Simulation summary

Formula; Symmetry; System; Functional; Remark; Result
monoclinic BaZn2(AsO4)2; P21/c, no. 14; Zn-site Li (Li_Zn), 4e (0.43, 0.08, 0.72), under optimal growth conditions for forming this defect; r2SCAN with HSE06 band edges; further charges may be stable; "E_form at the VBM (q = 0) 1.57 eV; E_form at the VBM (q = -1) 3.40 eV"
rhombohedral Ba3Sc4O9; R-3m, no. 166; Sc vacancy (V_Sc), on the 6c site with fractional coordinates (0, 0, 0.28); r2SCAN with HSE06 band edges; further charges may be stable; "ZPL (e⁻ capture at q = +1) 3.53 eV; lattice reorganization energy λ (e⁻ capture, initial q = +1) 3.04 eV; mean phonon energy ħω for electron capture at q = +1 44 meV; lower limit of the Huang-Rhys parameter for electron capture at q = +1 68.7; classical activation energy for non-radiative electron capture by a centre of charge +1 0.02 eV"